Computed values

| Formula | Method | Remark | Dissociation enthalpy at 298 K [kJ/mol] | Gibbs energy of reaction at 298 K and 1 bar [kJ/mol] | Gibbs energy of reaction at 500 K and 1 bar [kJ/mol] | Gibbs energy of reaction at 700 K and 1 bar [kJ/mol] |
|---|---|---|---|---|---|---|
| gas-phase reaction [GeF2]2 → 2 GeF2 | ωB97M-V//PBE0-D3(BJ) | not checked against measurements | 94.6 | 45 | 11 | -22 |